compound, symmetry, case, method, remark, result, experiment
hexagonal PtHfSi, P6̄2m, -, DFT (r2SCAN), -, lowest q = 0 optical phonon frequency ν_opt (minus sign if imaginary) 57.66 cm^-1, -
wurtzite MgTe, -, strained +3% in shear between [112̄0] and [11̄00], DFT (r2SCAN), -, nearest-neighbor distance averaged over all atoms 2.793 Å; minimum distance from Te to its nearest neighbors 2.793 Å; maximum distance from Te to its first-shell neighbors 2.806 Å, -
monoclinic PbCa₂SrSe₄, P2/m, -, DFT (PBEsol), -, average ε∞ 7.110; directionally averaged long-wavelength refractive index 2.667, -
rhombohedral ordered Cs₀.₅K₀.₅Br, R3̄m, at p = 3 GPa, hybrid DFT (HSE06), without LO-TO splitting, highest Γ-point phonon frequency 146 cm^-1, -
trigonal ordered Si₀.₅Sn₀.₅, P3m1, -, PET-OMat-S (machine-learned potential), -, lowest q = 0 optical phonon frequency ν_opt (minus sign if imaginary) 40.64 cm^-1, -
InAl4P4As, R3m, -, optB86b-vdW, -, calculated bandgap 1.24 eV, -
monoclinic Al₂Ga₂P₃Sb, C2, -, DFT-LDA, -, volume per atom 21.7 A^3/atom, -
tetragonal NbWSi₂, P4mm, -, hybrid DFT (HSE06), -, volume per atom 14.6 A^3/atom, -
CdHgZn2Te4, Cm, -, r2SCAN+D4, doubtful: it includes the strain energy of another functional's geometry, E_f -0.43 eV atom⁻¹, -
NiAs-type VS, P6₃/mmc, -, DFT (PBEsol), -, E_f -1.06 eV atom⁻¹, "formation enthalpy = -188 kJ/mol, or -0.974 eV/atom (B8, 298 K)"
hexagonal Al₂CuIr, P6̄m2, with the lattice vectors of NiCuAl₂, DFT (r2SCAN), -, density of states N(E) averaged over approximately EF ± 0.2 eV 0.463 states/eV per atom; free-carrier plasma energy averaged over all directions 6.935 eV; intraband plasma energy for polarisation parallel to the basal plane 6.033 eV; Drude plasma energy ħω_p along the c axis 8.455 eV; (ρλ)_avg over directions 8.307 10⁻¹⁶ Ω m²; ab-plane ρ × λ 9.397 10⁻¹⁶ Ω m², -
hexagonal Ca₃BAsO₃, P6₃/mmc, -, DFT (r2SCAN), -, CBM effective mass 0.29 m_e, -